t-phase HfO2 (space group P42/nmc) with 6.25 cation% Gd and 6.25 cation% Ta, fully relaxed, single Hf28Gd2Ta2O64 SQS; r2SCAN+rVV10 (remark: the tetragonal cell is distorted, and is tetragonal only on average); average Born effective charge of Gd: 4.07 e; average Born effective charge of Hf: 5.28 e; average Born effective charge of Ta: 6.19 e; average Born effective charge of O: -2.63 e
the gas-phase dissociation InMe(OAc) → InMe + OAc; CCSD(T)//ωB97X-D3(BJ) (remark: not checked against measurements); BDE(0 K): 2.93 eV